When Fe3O5 (#2) is calculated with r2SCAN+U, the ρ_calc is 4.99 g/cc and the total density of states (TDOS) at EF is 0.012 per eV per atom.

We ran DFT (r2SCAN) on HfPt2Cu (I4/mmm) and found that its ρ_calc is 16.99 g/cc, its energy relative to competing phases is -36 meV/atom, its cohesive energy (E_coh) is 6.33 eV atom⁻¹ and its total density of states (TDOS) at EF is 0.35 per eV per atom.

When Sc6Be7Si5 (#189) is calculated with DFT (PBE), the ρ_calc is 3.00 g/cc, the energy relative to competing phases is 40 meV/atom, the cohesive energy (E_coh) is 4.60 eV atom⁻¹ and the total density of states (TDOS) at EF is 0.47 per eV per atom.

We ran r2SCAN+rVV10 on RbMo2Br4Cl3 (P2/c) and found that its ρ_calc is 4.28 g/cc, its energy relative to competing phases is 26 meV/atom and its cohesive energy (E_coh) is 3.49 eV atom⁻¹.